Calculated properties

methylated amorphous SiO2 (a model of SiOCH), with 2.8 Si-CH3 and 1.4 OH per nm², methoxytrimethylsilane adsorbed, 1.45 nm² cell, gas at 10 Pa / transition-state theory on r2SCAN+rVV10 (remark: not checked against measurements; one patch of a glass that a learned potential made; the slab may have a lower form) / log10 of the equilibrium fractional coverage by the intact molecule, ignoring reactions (250 °C): -6.3